First-principles data

formula  space group  method  result  expt.
CaCuZn2Se4  I-42m  DFT-LDA  volume 24 Å³/atom  -
SiS2  C2/m  r2SCAN+D3(BJ)  energy of formation -0.6 eV/atom  SiS2 (Ibam): formation enthalpy -250.6 kJ/mol (298 K)